When In4Al2P3As3 (Pmm2) (biaxially strained by -1% in the (001) plane) is calculated with PBEsol, the E_strained − E_unstrained is 1.474 meV per atom and the average in-plane stress (tensile positive) is -0.944 GPa.